Calculated properties

1. ordered ScCuSTe₀.₅Se₀.₅ [Cm, monoclinic]: HSE06 mean distance from Se to its 5 nearest neighbours 2.652 Å, mean distance from Te to its 5 nearest neighbours 2.787 Å